Computed values

- K2FCl (P4/mmm): PET-MAD-S 1.6 (machine-learned potential) cell volume per atom 26.1 Å^3/atom
- YTaO2S2 (R-3m): PBEsol volumetric mass density 6.777 g/cc, mean NN distance 2.271 Å, cell parameter a 4.426 Å, lattice parameter c 15.86 Å, avg. NN distance at the Y site (8 neighbors) 2.666 Å
- Ge2BiSb3Te8, free-standing 2D crystal: PW91 calculated minimum direct band gap 0.524 eV
- BaHF (F-43m): GW (G0W0@PBE) calculated E_g 6.31 eV